{"compound": "SnTe2", "space_group": "I41/amd", "system": "neutral Te vacancy, 24-atom cell", "method": "r²SCAN", "mean outward shift of the defect site's first shell of neighbours [Å]": 0.281, "largest shift of a host atom [Å]": 0.319}
{"compound": "Hf2Si3C5", "space_group": "P3m1, trigonal", "system": "neutral silicon-on-carbon antisite (site 4 of 5), 30-atom cell", "method": "r²SCAN", "mean outward shift of the defect site's first shell of neighbours [Å]": 0.276, "largest shift of a host atom [Å]": 0.293}